Simulation summary

According to optB88-vdW//r2SCAN+rVV10, tetrakis(dimethylamido)hafnium adsorbed on a full inhibitor layer of acetylacetone (enol) (bound by Hacac + OH* → C5H7O2* + H2O; 4.1 per nm²), less one molecule per cell, on amorphous MoO3 with 4.1 OH/nm² (model of the native oxide on Mo) (1.46 nm² supercell) (remark: not checked against measurements; includes a rearrangement of the surface; one patch of a glass that a learned potential made; the inhibitor has turned some surface atoms into loose molecules, and may etch) has an adsorption energy for molecular (undissociated) adsorption, negative if favourable of -1.38 eV.
According to LAK on r2SCAN geometries, an O atom (bonded to 1 In and 2 Ga; 2.46 Å from the defect) at an O vacancy holding two H (charge +2; as one H on metal and a hydroxyl; the missing O was bonded to 1 In and 3 Ga; nearest metals Ga at 1.9 Å, Ga at 2.2 Å, Ga at 2.3 Å, In at 2.5 Å and Ga at 3.6 Å) in non-crystalline In-Ga oxide of metal composition In:Ga = 1:5 (remark: such values missed their lab check; a learned potential made the glass) has a ¹⁷O C_Q of 4.78 MHz.
At the DFT (PBEsol) level, dual cation-doped m-Hf0.5Zr0.5O2 (P21/c) with Al on 6.25% and Ge on 3.12% of cation sites and charge-compensating vacancies on 1.56% of O sites (relaxed lattice parameters and positions (zero stress), one Zr15Hf14Al2GeO63 SQS, no configurational averaging) (remark: not checked against measurements) shows a calculated bandgap (counting any defect levels) of 3.57 eV.
At the PBE0-D3(BJ)//ωB97X-D3(BJ) level, gaseous Ba(OH)2 (name: dihydroxobarium) (remark: not checked against measurements) shows a vertical IP of 8.69 eV, an adiabatic ionisation energy of 7.92 eV, a vertical electron affinity EA_v of 0.31 eV, an electron affinity (adiabatic) of 0.37 eV and a VDE of the anion of 0.41 eV.